First-principles data

Calculations on the nitrogen-yttrium pair ($\mathrm{N_{O}}$–$\mathrm{Y_{Zr}}$) in baddeleyite (ZrO$_{2}$) (charge +1, spin 1/2, on the O site with 3 Zr at a mean 2.09 Å, about C1 symmetry, nucleus: Zr with 6 O at 2.07 to 2.28 Å and 1 N at 2.28 Å, 2.28 Å from the atom with the most spin) with DD-PBE0 on HSE06 geometries (remark: the isotropic part lacks core polarization) yield an axial hyperfine parameter b of ⁹¹Zr (defined by A∥ = a + 2b) of 0.64 MHz.
Calculations on the aluminum-silicon pair ($\mathrm{Al_{Hf}}$–$\mathrm{Si_{Hf}}$) in ordered Hf$_{0.5}$Zr$_{0.5}$O$_{2}$ (Pc) (polar orthorhombic phase, Hf and Zr in alternate (001) planes, charge 0, spin 1/2, about C1 symmetry, nucleus: Zr with 7 O at 2.02 to 2.37 Å, 2.15 Å from the atom with the most spin) with HSE06 (remark: a lower, rearranged state exists; the isotropic part lacks core polarization) yield an axial hyperfine parameter b of ⁹¹Zr (defined by A∥ = a + 2b) of -0.60 MHz.